First-principles data

According to r2SCAN, Sb substituting for Mg in Rb<sub>3</sub>MgH<sub>5</sub> (I4/mcm, No. 140) (1 out of 4) has a substitution energy E<sub>sub</sub> of 2.65 eV.
At the r2SCAN level, Fe substituting for Cu in CuO (cupric oxide) (I4/m, No. 87) (1 out of 16) (remark: doubtful: the cells may be in different spin or electronic states, so their differences needn't come from the stated change) shows a substitution energy E<sub>sub</sub> of -2.56 eV.
At the r2SCAN level, In substituting for Sn in ZrIrSn (P-62c, No. 190) (1 out of 12) shows a substitution energy E<sub>sub</sub> of 0.25 eV.
According to PBEsol, Al substituting for Mo in MoP2 (Cmc21) (1 in 12) has a substitution energy E<sub>sub</sub> of 2.74 eV.
At the SevenNet-0 (machine-learned potential) level, Zr substituting for Sc in YScRhNi (F-43m) (1 in 8) shows a substitution energy E<sub>sub</sub> of 0.34 eV.
At the HSE06+D3(BJ) level, Al substituting for Ga (next to 1 Ga and 3 S) in InGa3Se3S (R3m) (1 in 12) (remark: doubtful: it includes the strain energy of another functional's geometry) shows a substitution energy E<sub>sub</sub> of -0.46 eV.
According to vdW-DF3-opt1, Zn substituting for Al (3-fold site) in π-Mg<sub>3</sub>FeAl<sub>9</sub>Si<sub>5</sub> (1 out of 18) (remark: doubtful: it includes the strain energy of another functional's geometry) has a substitution energy E<sub>sub</sub> of 0.31 eV.
According to HSE06, Hg substituting for In in AuIn (P6<sub>3</sub>/mmc, No. 194) (1 out of 16) has a substitution energy E<sub>sub</sub> of 0.54 eV.
At the r²SCAN+rVV10 level, Te substituting for As in a sheet of AsP<sub>3</sub> (1 out of 12) shows a substitution energy E<sub>sub</sub> of 1.28 eV.
At the r2SCAN level, Sb substituting for Ga in Ti<sub>2</sub>GaC MAX phase (P6<sub>3</sub>/mmc, No. 194) (1 out of 8) shows a substitution energy E<sub>sub</sub> of -0.39 eV.
At the LDA level, Br substituting for Te (site 3 of 6) in BiInSb2Te6 (Cm) (1 in 18) (remark: doubtful: it includes the strain energy of another functional's geometry) shows a substitution energy E<sub>sub</sub> of -0.79 eV.
According to r²SCAN+SOC, Sc substituting for Sr in BaSr2S3 (Immm) (1 in 10) (remark: doubtful: it includes the strain energy of another functional's geometry) has a substitution energy E<sub>sub</sub> of 1.82 eV.